First-principles data

## AgCdInS$_3$ (Cc, monoclinic)
r2SCAN+rVV10 results
modulus of rigidity (G): 14 GPa
Young's modulus (Y): 39 GPa

## β-sodium gallate(100) slab
DD-RSH-CAM, as a correction to r2SCAN+rVV10 results
ionisation energy (DD-RSH-CAM): 8.70 eV
EA (DD-RSH-CAM): 1.73 eV

## Pr$_2$Ti$_3$O$_8$Cl$_2$ (Pbcn, orthorhombic)
HSE06 hybrid DFT results
remark: 4f levels left out
theoretical band gap: 4.71 eV

## Hf$_5$NbSi$_4$ (P4/m, tetragonal)
r2SCAN meta-GGA results
bulk modulus K: 159 GPa

## Hf$_2$Fe$_3$Cu (P6$_3$/mmc, hexagonal)
r2SCAN meta-GGA results
largest local moment: 2.37 μ_B
μ$_{0M}$: 0.00 T
magnitude of the spin polarisation P at the Fermi energy: 0.00 %
ferromagnetic stabilization energy relative to the lowest competing magnetic order: -33 meV per magnetic atom

## Ag$_2$BeSiS$_4$ (I-4, tetragonal)
r2SCAN meta-GGA results
bulk modulus K: 74 GPa

## LiEu$_3$O$_4$ (Pnma, orthorhombic)
r2SCAN meta-GGA results
largest local moment: 6.54 μ_B
μ$_{0M}$: 2.05 T
magnitude of the spin polarisation P at the Fermi energy: 100 %
ferromagnetic stabilization energy relative to the lowest competing magnetic order: 10 meV per magnetic atom

## Ga7Ti8RuF48 (P-1)
r2SCAN+U results
heat of formation: -3.23 eV per atom

## Na$_2$ThCl$_6$ (P4$_2$/mnm, tetragonal)
DD-r2SCANH with spin-orbit coupling results
theoretical band gap: 8.40 eV

## MgTa$_2$N$_3$ (P6$_3$/mcm, hexagonal), H at an interstitial site ($\mathrm{H_{i}}$)
a hydrogen-like model (on r2SCAN's band mass) results
remark: a hydrogen-like estimate
donor ionisation energy (E$_C$ − E$_D$): 0.00 eV
deepest defect transition level, from the nearer of the VBM and CBM: 0.00 eV

## Bi$_2$SbTe$_3$(0001) slab (P-3m1, trigonal)
r2SCAN+D4 results
electron work function: 4.46 eV

## Ba$_3$Mo$_2$O$_9$ (R-3c, rhombohedral)
r2SCAN+U results
magnetic moment: 0.00 μ_B/atom

## Ca$_4$FeO$_6$ (R-3c, rhombohedral)
r2SCAN meta-GGA results
heat of formation: -2.73 eV per atom

## Ca$_2$AgInTe$_4$(102) slab (I-42m, tetragonal)
the study of adsorption in HSE06 (starting from r2SCAN+rVV10's structures) results
hybrid-DFT (HSE06) adsorption energy for *S: -0.18 eV

## C15 LuFe$_2$ (Fd-3m, cubic)
r2SCAN meta-GGA results
average vacancy-set energy: 1.80 eV

## TaPd6Cu5 (Cmmm)
r2SCAN meta-GGA results
modulus of rigidity (G): 61 GPa
Young's modulus (Y): 164 GPa